DFT results

Li7IrO6 (R3)
functional: hybrid DFT (HSE06)
calculated band gap: 1.60 eV

NaK5O2Cl2 (No. 38)
functional: hybrid DFT (HSE06)
calculated band gap: 2.65 eV

FeCa2N2 (No. 12)
functional: hybrid DFT (HSE06)
calculated band gap: 1.42 eV

Fr2AmCl8 (C2/m)
functional: hybrid DFT (HSE06)
calculated band gap: 2.08 eV

GdRb3As2S8 (No. 15)
functional: r2SCAN+rVV10
calculated band gap: 1.99 eV

Mo2BiAgO8 (No. 119)
functional: hybrid DFT (HSE06)
calculated band gap: 3.37 eV

Cu3DyS3 (No. 148)
functional: DFT (r2SCAN)
remark: 4f levels left out
calculated band gap: 1.50 eV
experiment: Cu3DyS3 (trigonal, P-3): band gap 1.6 eV (conductivity)

Pt5GeSi (No. 123)
functional: hybrid DFT (HSE06)
calculated band gap: 0.00 eV

Ca2GeO4 (Pnma)
functional: GW (G₀W₀@r2SCAN)
calculated band gap: 6.49 eV

BaHfS3 (P4/mbm)
functional: hybrid DFT (HSE06)
calculated band gap: 1.63 eV

K3Tb2TmSe6 (C2/m)
functional: hybrid DFT (HSE06)
remark: 4f levels left out
calculated band gap: 2.71 eV

FrGdMo2O8 (P-3m1)
functional: r2SCAN+U
calculated band gap: 4.49 eV